hexagonal perovskite Ta4Ba5O15, Br substituting for O (site 3 of 3), 1 out of 15 / DFT-HSE06 / calculated maximum gap around the Fermi energy: 3.974 eV / calculated E_LUMO − E_HOMO: 0.000 eV [expt.: Ta4Ba5O15 (P-3m1): band gap 4.06 eV (undoped)]
Pt4RuLa7 in Cm, no. 8, neutral La vacancy (site 1 of 7), 36-atom host supercell / DFT-HSE06 / electronic DOS in a window of about ±0.4 eV centered on the Fermi energy: 0.610 states/eV per atom
W3NbS6Se2 in P-6m2, no. 187, neutral Se on the W site (site 2 of 2), 36-atom host supercell / rVV10 / electronic DOS in a window of about ±0.4 eV centered on the Fermi energy: 0.309 states/eV per atom
GaCoTi2 (110) surface in P4/mmm, no. 123, film thickness 3.9 Å / DFT-r2SCAN / work function φ: 4.09 eV
CuBS2 in I-42d, no. 122, Ti substituting for Cu, 1 out of 10 / DFT-r2SCAN / net magnetic moment of the simulation cell (spin only): 2.926 μB / maximum atom-resolved spin moment: 1.567 μB
AgPt (010) surface in Pmmn, no. 59, film thickness 9.4 Å / HSEsol+SOC (remark: doubtful: the cells may differ in a second way, such as a distortion that only some of them made, so their differences needn't come from the stated change) / work function φ: 5.12 eV
Al3MoNb12 in Pmmm, no. 47, Ga substituting for Al (site 1 of 2), 1 out of 6 / DFT-r2SCAN / ΔE_sub: -0.07 eV
Al6Rh6SiGe2 in R-3, no. 148 / DFT-r2SCAN / electronic DOS in a window of about ±0.4 eV centered on the Fermi energy: 0.381 states/eV per atom / excess enthalpy over a mechanical mixture of P-3m1 Rh2Al2Si and P-3m1 Rh2Al2Ge: 0.755 meV/atom
Pt5ScSi in P4/mmm, no. 123, neutral Pt vacancy (11-fold site), 28-atom supercell, elemental reference states / TM (remark: doubtful: it includes the strain energy of another functional's geometry) / defect formation enthalpy ΔHf: 2.42 eV
ZnHgSeTe (11-20) surface in P3m1, no. 156, film thickness 6.4 Å / DFT-PBEsol / surface energy per unit area: 0.19 J/m2
Ca4RuO6 in R-3c / DFT-PBEsol (remark: doubtful) / electronic DOS in a window of about ±0.4 eV centered on the Fermi energy: 0.293 states/eV per atom
IrV6Ge in Pm-3, no. 200, neutral Ir vacancy, 32-atom supercell, elemental reference states / DFT-HSE06 (remark: doubtful: it includes the strain energy of another functional's geometry) / defect formation enthalpy ΔHf: 5.93 eV
In2Zn5Te6Se2 in Cm, no. 8 / PET-OMAD-S+D3(BJ) (machine-learned potential) / GH: 20.42 GPa / VRH-averaged elastic modulus E: 53.10 GPa / highest phonon frequency at q = 0 for the cell used in the calculation: 229.6 cm⁻¹ / excess enthalpy over a mechanical mixture of I-4m2 Zn5In2Se8 and I-4m2 Zn5In2Te8: 11.19 meV/atom / Poisson's ratio from the Hill-averaged bulk and shear moduli: 0.300 / longitudinal sound speed in the polycrystalline material: 3.466 km/s
ZnCuBa2 in P6_3/mmc, no. 194, Fe substituting for Cu, 1 out of 8 / DFT (LDA) (remark: doubtful: it includes the strain energy of another functional's geometry) / ΔE_sub: 1.49 eV
Ti5Si4 in P4_12_12, no. 92, Ga substituting for Si (site 2 of 2), 1 out of 16 / DFT-r2SCAN / electronic DOS in a window of about ±0.4 eV centered on the Fermi energy: 0.618 states/eV per atom
GaY5Se4 in I4/m, no. 87 / DFT-PBEsol / enthalpy of formation: -1.66 eV atom⁻¹